{"compound": "In4Se3", "space_group": "R-3m", "method": "HSE06", "calculated band gap E_g [eV]": 0.0, "measured": "In4Se3 (Pnnm): band gap = 0.65 eV"}
{"compound": "scandium indium nitride (Sc3InN4)", "space_group": "Pmmm", "method": "HSE06", "calculated band gap E_g [eV]": 1.8}
{"compound": "magnesium gallium hafnium oxide (MgGa2HfO6)", "space_group": "R3", "method": "SCAN", "calculated band gap E_g [eV]": 4.3}
{"compound": "PRhF6", "space_group": "R-3", "method": "HSE06", "calculated band gap E_g [eV]": 3.4}
{"compound": "Mg2CdZnO4", "space_group": "P-4m2", "system": "+1% biaxial strain in the (001) plane", "method": "SCAN", "calculated band gap E_g [eV]": 1.8}
{"compound": "Na2TlPSe4", "space_group": "I-42m", "method": "DD-r2SCANH", "calculated band gap E_g [eV]": 3.2}
{"compound": "intermetallic ScMnNiPt", "space_group": "F-43m", "method": "HSE06", "calculated band gap E_g [eV]": 0.0}
{"compound": "Al4NP2Bi", "space_group": "P-4m2", "system": "constrained to the Al4NP2Sb lattice", "method": "PBEsol", "calculated band gap E_g [eV]": 0.0}
{"compound": "intermetallic Mg3ZrCu4", "space_group": "Im-3m", "method": "LDA", "calculated band gap E_g [eV]": 0.0}
{"compound": "Ca2AuO2Br", "space_group": "R-3m", "system": "biaxial ε_∥ = -4.5%, (0001) plane", "method": "DD-RSH-CAM", "calculated band gap E_g [eV]": 4.8}
{"compound": "SnPtS2Se2", "space_group": "P-3m1", "system": "biaxial ε_∥ = -1%, (0001) plane", "method": "HSE06+D3(BJ)", "calculated band gap E_g [eV]": 0.7}
{"compound": "yttrium silver silicide (YAg2Si2)", "space_group": "I4/mmm", "method": "HISS", "calculated band gap E_g [eV]": 0.0}